Simulation summary

AgNb3(110) [Pm-3n] by r2SCAN+rVV10 => surface energy 2.6 J/m²
AcPb3(221) [Pm-3m] by DFT (r2SCAN) => surface energy 0.6 J/m²
Be2(NH3)B4N4F4 [R3], (0001) surface by r2SCAN+rVV10 (remark: may be polar) => surface energy 0.2 J/m²
LaB3O6 [P63], (11-20) surface by DFT (r2SCAN) => surface energy 0.5 J/m²
Fe3Co4Ga [Im-3m], (211) surface by DFT (r2SCAN) => surface energy 2.8 J/m²
Ti7MnFe16Si8 [R3m], (01-12) surface by DFT (r2SCAN) => surface energy 2.5 J/m²
Al6Ca2Cu3Zn8(111) [Cmcm] by DFT (r2SCAN) => surface energy 1.2 J/m²
Cs2GaORbS2(011) [P21/c] by DFT (r2SCAN) => surface energy 0.2 J/m²
GeTe [Pnma], (001) surface by r2SCAN+rVV10 => surface energy 0.3 J/m²
Al7Ga4MgNb3O24(10-1) [Cm] by DFT (r2SCAN) => surface energy 1.3 J/m²
BaBiKO7U(120) [Ama2] by DFT (r2SCAN) (remark: may be polar) => surface energy 0.9 J/m²
MoZnAs2 [R3m], (01-18) surface by DFT (r2SCAN) (remark: perhaps lowered by a distortion) => surface energy 0.9 J/m²
CaO2 [C2/c], (10-1) surface by DFT (r2SCAN) => surface energy 0.6 J/m²
ordered Ge0.1Si0.9C(0001) [P3m1] by DFT (r2SCAN) (remark: may be polar) => surface energy 3.7 J/m²
Ca2Cu3Li2Zn12(10-11) [R-3m] by DFT (r2SCAN) => surface energy 1.1 J/m²
TcW(112) [P42/mmc] by DFT (r2SCAN) => surface energy 3.3 J/m²